DFT results

| crystal | space group | case | theory | surface formation energy [J m⁻²] |
|---|---|---|---|---|
| trigonal PtKO6I | P312 | (11-20) surface plane, 7.8 Å film | r2SCAN+D3(BJ)-ATM | 1.25 |
| monoclinic ordered Sr0.5Ca0.5O2 | C2/m | (010) surface plane, 7.1 Å film | HSE06 | 0.64 |